First-principles data

WAl₅ (space group P6₃22, hexagonal), Ru substitutional on W, 1 in 6 / HSE06 hybrid DFT / substitution energy: -0.9 eV
aluminum arsenide (AlAs), Sn substitutional on Al, 6.25% Sn / DFT (PBEsol) (remark: doubtful: the moment doesn't fit the electron count, so bands are partly filled on this k-mesh) / net spin moment of the cell: 0.704 μB / largest spin moment on one atom: 0.075 μB
CaMg8Rh4 (space group C2/m), neutral Mg vacancy (next to 6 Mg and 4 Rh), 26-atom cell / DFT (PBEsol) / density of states within about 0.4 eV of the Fermi level: 0.585 states/eV per atom
CoCuAl₂ (space group Cmme, orthorhombic) / TM / density of states within about 0.4 eV of the Fermi level: 0.164 states/eV per atom
MgTi₂Pt₂ (space group P4/mbm, tetragonal), (100) surface, 3.8 Å film / HSE12s / computed band gap: 0.0 eV
TaMnIrRh (space group I-4m2), neutral Mn vacancy, 32-atom cell / DFT (PBEsol) / density of states within about 0.4 eV of the Fermi level: 0.847 states/eV per atom / spin polarisation near the Fermi level: -3.53 % / largest spin moment on one atom: 3.179 μB
Hf3AuCu2Zn3 (space group P31m) / r2SCAN meta-GGA / density of states within about 0.4 eV of the Fermi level: 0.536 states/eV per atom
hexagonal ZrO (space group P-62m), In substituting for Zr (6-fold site), 1 in 18 / SOGGA / density of states within about 0.4 eV of the Fermi level: 0.167 states/eV per atom
Li₄SrAs₂ (space group R-3m, rhombohedral), S substitutional on As, 1 in 14 / DFT (PBEsol) / substitution energy: -0.8 eV
FeAu₃Al₂ (space group P4/mmm, tetragonal) / DFT (PBEsol) / density of states within about 0.4 eV of the Fermi level: 0.549 states/eV per atom / spin polarisation near the Fermi level: -48.99 % / largest spin moment on one atom: 2.804 μB
NbV₄Fe₅ (space group P4/mmm, tetragonal), Ru substitutional on Fe (14-fold site), 1 in 20 / r2SCAN meta-GGA (remark: doubtful) / lattice constant a: 2.944 Å / lattice constant c: 15.07 Å / mean distance from the doped site to its 14 nearest neighbours: 2.727 Å / change in volume per atom: -0.057 %
Mg2Hg2TeSe3 (space group Pm) / DFT (PBEsol) / bulk modulus: 45 GPa